Computed values

[PET-OMAD-S (machine-learned potential)] BaSr2Zn in P4mm, (110) surface, 5.7 Å film: surface energy γ = 0.31 J/m²
[DFT-HSE06] Hf2AgCu(1 1 0) surface in P4mm, #99, 11.7 Å film (remark: doubtful: it includes the strain energy of another functional's geometry): surface energy γ = 1.81 J/m²
[DFT (LDA)] YGe(1 0 0) surface in Pnma, #62, 7.9 Å film (remark: doubtful: it includes the strain energy of another functional's geometry): surface energy γ = 1.78 J/m²
[r²SCAN+rVV10] Zr3FeCu in C2/m, (100) surface, 15.7 Å film (remark: doubtful: it includes the strain energy of another functional's geometry): surface energy γ = 2.01 J/m²